DFT results

hexagonal Hf4GaGeC2 (space group P-6m2, #187), Si substitutional on C (Si(C)), 1 out of 8 by PET-MAD-S 1.6 (machine-learned potential) → substitution energy 3.10 eV
monoclinic MnCoPt2Ni2 (space group P2/m, #10), (001) slab, 19.0 Å thick film by DFT-PBEsol → theoretical band gap 0.00 eV